compound & symmetry & method & calculated density [g/cm³] & formation energy with respect to competing phases [meV atom⁻¹] & atomization energy per atom [eV/atom] \\
\hline
Ca2Gd2O5 & C2/m & DFT-r2SCAN & 6.14 & 59 & 6.37 \\